| Compound | Symmetry | System | Method | Remark | Result | experiment |
|---|---|---|---|---|---|---|
| NaSb | P4/mmm | in the NaBi lattice | PBE+D3 | - | density of states within about 0.2 eV of the Fermi energy 0.378 states/eV per atom; mean Fermi velocity ⟨v_F⟩ 10.67 10⁵ m/s | - |
| Hf₃TiCN₃ | P4mm | (110) biaxial strain, ε = -1% | r2SCAN | - | atomic volume 11 Å^3/atom | - |
| GeSi₃C₆ | Cm | (010) biaxial strain, ε = -1.2% | r2SCAN | - | density of states within about 0.2 eV of the Fermi energy 0.062 states/eV per atom; E_strain 4.146 meV/atom; ⟨σ_∥⟩ (tension positive) -6.126 GPa | - |
| Sb4SeTe5 | R-3m | - | rev-vdW-DF2 | - | atomic volume 32 Å^3/atom | - |
| MnFePtPd | Pmmm | in the MnFePtNi lattice | PBEsol | - | average nearest-neighbor distance ⟨d_NN⟩ 2.581 Å; avg. NN distance at the Pd site (12 neighbors) 2.588 Å | - |
| Ge₂As₂S₂Te₃ | Cm | in the Ge₂Sb₂S₂Te₃ lattice | GLLB-SC | - | theoretical lowest direct bandgap 0.569 eV | - |
| MgZnPI | P3m1 | (0001) biaxial strain, ε = +0.8% | HSE06 | - | theoretical lowest direct bandgap 1.699 eV | - |
| PtIr₂Al₆ | Pmmm | (001) biaxial strain, ε = -0.5% | PET-OMAD-S (machine-learned potential) | - | atomic volume 17 Å^3/atom | - |
| gamma-TiH | P42/mmc | -1.2% biaxial strain in the (001) plane | r2SCAN | doubtful: the k-mesh, or the interpolation on it, may be too coarse | density of states within about 0.2 eV of the Fermi energy 0.479 states/eV per atom | - |
| MnNBr | Cmmm | P = 6 GPa | r2SCAN | - | atomic volume 15 Å^3/atom | - |
| Tl2HCl | P4/mbm | - | HSE06@PBE | - | theoretical lowest direct bandgap 2.113 eV | - |
| Mo₂Re₂S₇Se | P3m1 | - | PBE+rVV10L | doubtful: it includes the strain energy of another functional's geometry | formation energy per atom -0.6 eV per atom | - |
| MoGePt | I4mm | - | PBE | - | atomic volume 16 Å^3/atom | - |
| ZrTa₂C₃ | C2/c | - | PBE | - | density of states within about 0.4 eV of the Fermi energy 0.290 states/eV per atom; ΔE vs. Immm order 0.215 meV/atom | - |
| Hf₂SnS₃Se₃ | - | 2D form, biaxial in-plane strain ε = +1.5% | r2SCAN | - | harmonic mean of the directional hole effective masses 0.275 m0; E_strain 4.743 meV/atom; average in-plane stress σ_2D (+ tensile, − compressive) 1.297 N/m | - |
| AuSn₂Sb₂ | Aea2 | - | PBE | doubtful | density of states within about 0.2 eV of the Fermi energy 0.472 states/eV per atom | - |
| PbSi₂C₃ | P3m1 | - | PBEsol | - | bulk modulus 168 GPa | - |
| PbGeO₂ | Cm | - | r2SCAN | - | harmonic mean of the directional hole effective masses 2.173 m0 | - |
| Ta₃Nb₃Pb₂ | R32 | (0001) biaxial strain, ε = -1.2% | PBE | - | a-axis lattice constant 7.596 Å; c 9.322 Å; calculated density 13.22 g/cc; average nearest-neighbor distance ⟨d_NN⟩ 2.763 Å; minimum first-shell distance around Pb 2.988 Å; maximum first-shell Pb–neighbour separation r_max 3.015 Å | - |
| RuRh2Co2 | I4/mmm | - | PBEsol | - | atomic volume 12 Å^3/atom | - |
| zinc-blende InSb | F-43m | +0.5% uniaxial strain along [001] | PBEsol | - | theoretical energy band gap 0.0 eV | unstrained InSb (sphalerite, F-43m): band gap 0.18 eV (at Γ) |
| RuCoPtAg | Pmmm | P = 3 GPa | MACE-MPA-0 (machine-learned potential) | - | atomic volume 14 Å^3/atom | - |
| IrCuAl₂ | P4/mmm | P = 2 GPa | PBEsol | - | lowest ω_opt(Γ) (< 0 if imaginary) 126.1 cm⁻¹ | - |
| SnCSi₆ | R3m | - | PET-OMat-S (machine-learned potential) | - | formation energy per atom 0.3 eV per atom | - |
| Tl₂ClI | P4/mmm | - | r2SCAN | without LO-TO splitting | highest Γ-point phonon frequency 70 cm⁻¹ | - |
| Zr₂SSeTe₂ | P3m1 | under uniaxial strain of -2% in the [11̄00] direction | PBE+D3(BJ) | - | E_strain 2.245 meV/atom; uniaxial stress (tension positive) -1.147 GPa | - |
| CoBr₂ (cobalt(II) bromide) | - | 2D form | PW91 | doubtful: so small a gap may close between the k-points | theoretical energy band gap 0.1 eV | - |
| AsP | - | sheet, +1.5% biaxial strain in its plane | rSCAN | - | electron affinity χ 3.9 eV | - |
| LuMo₆S₈ | R3̄ | - | PBEsol | - | theoretical energy band gap 0.0 eV | band gap 0 eV (PbMo6S8 type, a metal, no gap) |
| Ni₂InBi | Pmn2₁ | under uniaxial strain of +2.4% in the [010] direction | r2SCAN | - | density of states within about 0.2 eV of the Fermi energy 0.568 states/eV per atom | - |
| Lu₂GaAlO₆ | Cm | - | PBE | doubtful: it includes the strain energy of another functional's geometry | formation energy per atom -2.9 eV per atom | - |
| Ru4Rh2CoIrAl8 | Cmmm | - | PBEsol | - | atomic volume 13 Å^3/atom | - |